regular-density glassy SiO2 (structure created by bond switching), one NH3 molecule
functional: PBE0-D3(BJ) on r2SCAN+rVV10 geometries
remark: not checked against measurements; the glass is a bond-switching model
ΔE_sol (free gas → lowest-energy site, negative if exothermic, median over 5 cells): -0.80 eV